We ran r2SCAN meta-GGA on a Ga atom (bonded to 5 O; 3.73 Å from the defect) at interstitial H (charge +1; as a hydroxyl; nearest metals Ga at 2.4 Å, Ga at 2.5 Å, Ga at 2.7 Å, Ga at 3.0 Å and Ga at 3.5 Å) in Ga$_{2}$O$_{3}$ (amorphous) (remark: not checked against measurements; a learned potential made the glass; includes a lasting rearrangement of the glass; without the cell's charged background, about 0.2 eV higher per unit of positive charge; with the core hole its sign may differ) and found that its initial-state Ga 1s core-level shift (CLS) from the mean Ga binding energy in the defect-free film is 0.06 eV and its initial-state Ga 1s core-level binding energy shift relative to the same atom in the defect-free structure is -0.03 eV.
When gaseous MnCp(CO)2(CNMe)⁻ (doublet, anion of: dicarbonyl(cyclopentadienyl)(methyl isocyanide)manganese) is calculated with ωB97X-D3(BJ) (remark: the ion is at best metastable), the shortest center-to-ligand Mn-C distance is 1.756 Å, the maximum Mn–C distance (central atom to ligand) is 2.235 Å, the smallest angle subtended at manganese by two bonded carbon atoms is 90 deg, the maximum C–Mn–C valence angle is 93 deg, the minimum carbon–manganese–cyclopentadienyl angle is 122 deg and the largest C–Mn–cyclopentadienyl angle is 126 deg.